First-principles data

1. gas-phase reaction InMe3(NHMe2) → InMe3 + HNMe2: ωB97M(2)//PBE0-D3(BJ) (remark: this method missed its lab check) bond-breaking enthalpy at 298 K 80.4 kJ/mol
2. H_i in a-In-Ga-Zn-O (In:Ga:Zn = 3:1:2), model 7 (168 atoms/cell), Fermi level at E$_{C}$, reservoir ½H$_{2}$: HISS (remark: a learned potential made the glass; not checked against measurements) formation energy of the most favorable site in the +1 charge state -1.04 eV, defect formation energy at the lowest-energy site (q = -1, only the hydride counted for q = -1) 0.02 eV
3. interstitial C impurity at a Σ17 asymmetric high-angle grain boundary in bcc Mo (61.9°, (1 $\bar{5}$ 5)/($\bar{7}$ $\bar{1}$ 1)), site 7 of 64, sorted from most to least stable with an ML potential, 0.71 solute atoms nm⁻²: r2SCAN (remark: not checked against measurements) binding energy relative to the solute's most stable bulk Mo site, negative when bound -1.55 eV
4. Pca2_1 HfO$_{2}$:(La,Y) with 6.25% La and 6.25% Y on the cation sublattice and 3.12% charge-compensating V_O on the O sublattice, zero stress, single Hf$_{28}$La$_{2}$Y$_{2}$O$_{62}$ SQS cell, homogeneous polarization switching with polar and spacer layers interchanged: r2SCAN+rVV10 average anion displacement during polarization switching, measured against the cations 0.479 angstrom, average effective charge carried by an anion during switching -1.95 e
5. clean Si$_{0.5}$Ge$_{0.5}$(100)-p(2×2) with buckled dimers and adsorbed BCl$_{3}$, adsorbed as the whole molecule, 0.82 per square nanometre: r2SCAN+rVV10 (remark: one random arrangement of the alloy; at best metastable, as a reacted form is lower in r2SCAN+rVV10) sum of the net atomic Bader charges over the adsorbate -0.08 e, E$_{vac}$(after adsorption) − E$_{vac}$(before adsorption) 0.00 eV
6. silicon (100) surface, 2×1 dimer reconstruction, with one hydrogen atom on each dimer atom, reaction Ru(tmm)(CO)3 → Ru(tmm)(CO)2* + CO (Ru(tmm)(CO)3 = tricarbonyl(trimethylenemethane)ruthenium), 1.18 nm² supercell, gas pressure 10 Pa: transition-state theory on HSE06-D3(BJ)//r2SCAN+rVV10 (remark: r2SCAN+rVV10 missed its lab check on sticking probabilities; with estimated vibrations) E$_{a}$(from adsorbed state, 250 °C) in the Arrhenius rate law 1.66 eV, log k (base 10, k in s⁻¹) for the surface reaction from the adsorbed state at 250 °C -2.2, log k$_{b}$ (base 10, backward reaction, s⁻¹) at 250 °C 2.0, log10 of the reaction probability per surface collision at 250 °C -15.5
7. a-InGaZnO (In:Ga:Zn = 3:1:1), O atom (bonded to 2 In, 1 Ga and 1 Zn; 3.06 Å from the defect) at an O vacancy (charge +2; the missing O was bonded to 1 In and 2 Ga; nearest metals Ga at 2.0 Å, In at 2.1 Å, Ga at 2.3 Å, Zn at 2.7 Å and In at 3.4 Å): r2SCAN (remark: such values missed their lab check; a learned potential made the glass) ¹⁷O NMR quadrupolar coupling parameter C_Q -3.90 MHz, asymmetry parameter η of the electric field gradient tensor 0.82
8. hydrogen impurity at the CSL Σ3 (112)[1$\bar{1}$0] symmetric tilt boundary in face-centred cubic rhodium, one segregated atom for every 0.71 nm² of boundary: PBEsol (remark: only its sign in r2SCAN was checked against measurements) Δ(2γ_int) per solute atom in the Rice-Wang model, solute at its most stable site on either fracture surface (negative = embrittling) -0.57 eV
9. P21/c-phase ZrO$_{2}$ doped with molybdenum (12.5% of cation sites), charge-balanced by cation vacancies (6.25% of cation sites), no applied stress, one SQS realization with cell contents Zr$_{26}$Mo$_{4}$O$_{64}$: PBEsol (remark: not checked against measurements) mean optical dielectric constant 5.54
10. Pt(111) (clean surface), reaction MoO2Cl2 → MoO2Cl* + Cl* at a full inhibitor layer of butanethiol (bound by BuSH → C4H9S* + ½ H2; 5.4 per nm²), 1.67 nm² periodic slab model: optB88-vdW//r2SCAN+rVV10 (remark: not checked against measurements) reaction energy with the products still adsorbed, referenced to the separated reactants 0.82 eV
11. HCl adsorbed on aminated monoclinic HfO2(001), with 3.8 bridging NH2 and 3.8 bridging OH per nm², coverage 0.95 per nm², reacted: split into Cl (on Hf) and H (on O), 1 Cl-H bond opened: RPBE-D3//r2SCAN+rVV10 (remark: not checked against measurements; the surface is metastable, as it has a lower form; other products may be lower) adsorption energy of the reacted state relative to the gas-phase molecule (negative if exothermic) -1.12 eV
12. gas-phase dissociative electron attachment e⁻ + GeMe3Br → GeMe3 + Br⁻: B2GP-PLYP-D3(BJ)//ωB97X-D3(BJ) (remark: not checked against measurements) thermodynamic threshold energy at 0 K 0.66 eV
13. near-interfacial In DB backed by one O and two As in the Al$_{2}$O$_{3}$/InAs(001) heterostructure (In-terminated substrate), 0.7 Å into the InAs from interface 2, the lower cation-terminated (001) face of InAs against Al2O3, total charge 0, reaction: In• + H2 → In-H + H: RPBE (remark: one path at one site in one model; the released atom ends up bonded, not free; not checked against measurements) reverse activation energy 0.08 eV
14. rutile titanium dioxide, Vac$_\text{O}$ center, charge +2, atom: Ti with 5 O at 1.78 to 1.93 Å, 2.3 Å from the defect: r2SCAN ΔSCF (remark: such values missed their lab check, which had only other elements) E$_{B}$(Ti 2p) − E$_{B}$(Ti 2p, perfect crystal) -0.30 eV, initial-state Ti 2p binding-energy shift with respect to the pristine crystal -0.43 eV, final-state term of the Ti 2p CLS (referenced to the defect-free bulk) 0.13 eV
15. a-InGaZnO (In:Ga:Zn = 2:1:3), Zn atom (neighbours O at 1.92, 1.93, 1.97 and 1.97 Å; nearest metal Ga at 2.93 Å; 4.37 Å from the defect) at an O vacancy holding one H (charge 0; as H on metal; the missing O was bonded to 2 In, 1 Ga and 1 Zn; nearest metals Zn at 2.1 Å, In at 2.2 Å, In at 2.2 Å, Ga at 2.2 Å and Zn at 3.4 Å): r2SCAN (remark: not checked against measurements; a learned potential made the glass; the isotropic part lacks core polarization; this form is never the stable one in HSE06) A$_{iso}$(⁶⁷Zn) -10.6 MHz, ⁶⁷Zn hyperfine tensor eigenvalue closest to zero -10.1 MHz, intermediate-magnitude principal value of the ⁶⁷Zn hyperfine tensor -10.5 MHz, largest-magnitude principal value of the ⁶⁷Zn hyperfine tensor -11.3 MHz
16. amorphous In-Ga-O with In:Ga = 1:1, mean spectrum of 32 random O atoms, no defects, spectrum broadened by 1 eV and calibrated in energy to the experimental ZnO peak: r2SCAN with a full core hole (remark: such values missed their lab check; a learned potential made the glass) O K-edge absorption onset at a cross section of 0.25 Mb 531.91 eV, intensity-weighted mean energy of the O K-edge absorption (528–548 eV) 538.54 eV, O K-edge XAS peak position (1st of 2 peaks) 534.5 eV, O K-edge absorption peak energy (2nd of 2 peaks) 537.8 eV
17. amorphous In-Ga-O with In:Ga = 1:5, Ga atom (neighbours O at 1.86, 1.89 and 1.89 Å; nearest metal Ga at 2.80 Å; 1.6 Å from the defect) with the most spin in its sphere at an O vacancy (charge +1; the missing O was bonded to 3 Ga; nearest metals Ga at 1.6 Å, Ga at 1.8 Å, Ga at 2.1 Å, Ga at 3.2 Å and Ga at 3.9 Å): r2SCAN (remark: not checked against measurements; a learned potential made the glass; this method's Ga and In couplings were 30 to 70% too small in two measured radicals; the isotropic part lacks core polarization; this form is never the stable one in HSE06) ⁶⁹Ga isotropic hyperfine coupling constant 1555 MHz, smallest-magnitude ⁶⁹Ga A-tensor principal value 1487 MHz, ⁶⁹Ga hyperfine tensor eigenvalue of second-largest magnitude 1493 MHz, principal ⁶⁹Ga HFCC (largest in magnitude) 1684 MHz
18. amorphous Si3N4 with 4.3 NH2 and 4.3 NH per nm², inhibitor layer of benzaldehyde (bound by benzaldehyde + H* → C7H7O*), 1.16 nm² cell, 0.9 molecules per nm²: r2SCAN+rVV10 (remark: one patch of a glass that a learned potential made; the slab has a lower form; this layer may not form) slab HOMO energy vs. vacuum -5.12 eV, lowest unoccupied level of the slab relative to vacuum -1.31 eV
19. the first transition state in the aqueous cleavage of the Al-O bond of Al(OH)F(H2O)-OAl(OH)2(H2O) (a cluster model of Al2O3) by HF, 3 further explicit waters, etchant at 1 mol/L, a path on which the metal first binds the new group; at this point: Al-F forms and H transfer: B3LYP-D4/C-PCM Al–O_LG distance (LG: leaving group) 1.808 angstrom, imaginary frequency magnitude 130 cm-1, aluminum–fluorine separation along the forming bond 2.715 angstrom, entering group–reaction centre–leaving group angle 58 deg
20. reaction cyclo[CH2CH2CH2CH2CH2CH]* → cyclo[CH2CH2CH2CH2CHCH]* + H* on Si-terminated hexagonal MoSi2(10-11): RPBE//rev-vdW-DF2 activation energy from the adsorbed reactant 1.58 eV
21. α-cristobalite SiO$_{2}$(101) with a single-silanol density of 4.9 nm⁻², band of the symmetric C-H stretch of CH2 bonded to two C (one mode per cell) at the reacting site after the step O-H* + Ru(EtCp)(dmpd) → O-Ru(EtCp)* + Hdmpd (dmpd = 2,4-dimethylpentadienyl), slab model with a cell area of 1.6 nm²: PBEsol (remark: not checked against measurements; the product may have lower forms; rough, from few k-points) in-plane infrared intensity I$_{x}$ + I$_{y}$ per cell 4.2 km/mol
22. vdW trilayer of WS$_{2}$ (AbA, bottom), MoS$_{2}$ (BaB, middle) and WS$_{2}$ (AbA, top), stacking sequence read from the bottom up, capital letters denote anions, lattice-matched by strain: optB86b-vdW (remark: not checked against measurements) interlayer gap d between layers 1 and 2 from the bottom, measured between facing atomic planes 3.068 angstrom, interlayer gap d between layers 2 and 3 from the bottom, measured between facing atomic planes 3.068 angstrom
23. FeSi-type cobalt monosilicide, Si$_\text{Co}$ center: RPBE (remark: not checked against measurements) minimum principal component of the elastic dipole tensor (positive = expansive) 6.6 eV, intermediate eigenvalue of the elastic dipole tensor (positive for lattice expansion) 6.6 eV, largest eigenvalue of the defect force-dipole tensor (positive when the defect expands the lattice) 9.3 eV
24. the gas-phase protolysis TaF5 + HN(CH3)2 → Ta(N(CH3)2)F4 + HF: transition-state theory with Eckart tunneling on PBE0-D3(BJ)//ωB97X-D3(BJ) (remark: the same calculation in ωB97M-V missed its lab check on rates; the pair may be trapped as a complex) log10 rate constant (cm3 molecule-1 s-1, 100 °C, high-P limit) -19.9, log10 rate constant (cm3 molecule-1 s-1, 200 °C, high-P limit) -18.5, log10 rate constant (cm3 molecule-1 s-1, 300 °C, high-P limit) -17.6, log10 rate constant (cm3 molecule-1 s-1, 400 °C, high-P limit) -16.9
25. gas-phase dissociation SiF3(NEt2)⁻ → SiF2(NEt2)⁻ + F: ωB97M-V//ωB97X-D3(BJ) (remark: not checked against measurements; the ion is at best metastable; a dipole-bound anion wouldn't show in this basis) ΔE of dissociation at 0 K 4.29 eV
26. elementary step Ru(CH$_{2}$CHCHCH)* + * → Ru* + CH$_{2}$CHCHCH* on Ru(10$\bar{1}$1): rev-vdW-DF2 (remark: the barrier may be too low, as DFT didn't follow the whole path) Ru-C bond length in the transition state (breaking bond) 2.93 angstrom, magnitude of the TS imaginary frequency with the slab atoms held fixed 106 cm-1, net QTAIM charge on the adsorbate in the transition state -0.68 e, zero-point vibrational energy correction to the forward reaction barrier -0.04 eV
27. amorphous In-Zn oxide (In:Zn = 1:1), Zn atom (bonded to 4 O at 1.93 to 2.07 Å), defect-free, quenched sample 3: r2SCAN (remark: such values missed their lab check; a learned potential made the glass) C_Q(⁶⁷Zn) 15.4 MHz, asymmetry parameter η of the electric field gradient tensor 0.86
28. the reaction Ti(CH3NCH2)(N(CH3)2)* → Ti(N(CH3)2)* + CH3NCH2* on Si-terminated C49-TiSi2(021) (axes a < c < b): harmonic transition-state theory on RPBE//rev-vdW-DF2 log₁₀ of the forward rate constant k$_{f}$ (s⁻¹) at 200 °C 4.3, log₁₀ of the forward rate constant k$_{f}$ (s⁻¹) at 300 °C 6.0, log₁₀ of the forward rate constant k$_{f}$ (s⁻¹) at 400 °C 7.1, log10 of the backward rate constant in site⁻¹ s⁻¹ at 300 °C and unit coverages 4.9
29. a free-standing (001) film of 6 cation layers cut from polar orthorhombic (Pca21) Hf0.5Zr0.5O2, polar axis c, Hf and Zr in alternate planes, 1×2 cell, with 2 × (OH⁻ added on the positive face and H⁺ added on the negative face), doped with 2 La for Hf and 1 O vacancy per 53 Å² cell, dopants in the outermost cation layer at the polarization's negative face: r2SCAN on r2SCAN+rVV10 geometries (remark: not checked against measurements; sensitive to the arrangement of H) doping-induced change in the vacuum level difference (positive polar surface minus negative polar surface) 0.34 eV
30. amorphous SiOₓ with x = 1.75 (modelled as Si40O70), reaction Si-O + HF → Si-F + H-O of one molecule with one Si-O bond, at one 1.63 Å bond picked as typical, with the attacked Si bonded to 3 O and 1 Si, and the leaving O to 2 Si at an angle of 147° to the bond: r2SCAN on r2SCAN+rVV10 geometries (remark: barely checked against measurements; the glass is a bond-switching model; probably about 0.2 eV too low, to judge by coupled cluster on molecules; the attacked bond doesn't fully break) transition-state energy relative to the gas-phase molecule and pristine glass 1.33 eV, E$_{a}$ (from the molecule's lowest state next to the bond) 1.58 eV
31. zirconium in P6$_{3}$/mmc, Cu solute: RPBE on r2SCAN geometries (remark: the same calculation in r2SCAN missed its lab check; this route is in doubt) equilibrium interstitial diffusion activation energy Q, measured from its lowest-energy site 1.45 eV
32. reduced-density amorphous InGaZnO$_{4}$ (ρ = 5.24 g cm⁻³), O atom (bonded to 1 In, 1 Ga and 1 Zn; 2.87 Å from the defect) at interstitial H (charge -1; as H on metal; nearest metals Ga at 1.6 Å, Ga at 1.8 Å, Ga at 2.6 Å, Zn at 2.7 Å and Zn at 3.4 Å): r2SCAN (remark: such values missed their lab check; a learned potential made the glass; usually not the lowest form at this charge) ¹⁷O NMR quadrupolar coupling parameter C_Q 4.06 MHz, asymmetry parameter η of the electric field gradient tensor 0.55